formula & symmetry & system & theory & E_vac − EF [eV] \\
\hline
Pb3Ru3O11 & Pn-3 & (111) face & r²SCAN & 5.87 \\